DFT results

* Na$_3$Mn$_2$BiO$_6$ (C2), +0.75% biaxial strain in the (001) plane: GGA-PBEsol volume 12.3 Å³ per atom
* vanadium aluminum carbide MAX phase, -2.4% biaxial strain in the (11-20) plane: PET-MAD-S 1.6 (machine-learned potential) volume 11.4 Å³ per atom
* Y3LuS4Te2 (P1), C2 order: PET-OMAD-S+D3(BJ) (machine-learned potential) volume 27.3 Å³ per atom
* tetragonal Sr2HFBr2 (P-4m2): r2SCANh volume 21.8 Å³ per atom
* Mn5NiCo6 (Cmmm): GGA-PBEsol volume 10.9 Å³ per atom
* Pb$_2$CdSnTe$_4$ (Cccm), +0.8% uniaxial strain along [100]: PET-OMat-S (machine-learned potential) volume 33.2 Å³ per atom
* Sr$_2$PdAg (Fm-3m): r²SCAN volume 27.4 Å³ per atom
* Pb$_3$HgSe$_2$Te$_2$ (Amm2): PET-OMat-S (machine-learned potential) volume 33.3 Å³ per atom
* Y3Se2S2 (C2/m): GGA-PBEsol volume 25.9 Å³ per atom
* La$_4$NiO$_8$ (Cmmm): r²SCAN volume 13.8 Å³ per atom
* Be$_2$F$_3$I (Cm): PBEsol+D3(BJ) volume 18.3 Å³ per atom
* Ag$_2$CdSnTe$_4$ (I-42m), +2% uniaxial strain along [001]: r²SCAN volume 34.1 Å³ per atom